Calculated properties

DFT-r2SCAN run on GdNi2 (Fd-3m), (311) surface finished: work function = 3.37 eV
DFT-r2SCAN run on FePd8 (411) (I4/mmm) finished: work function = 4.87 eV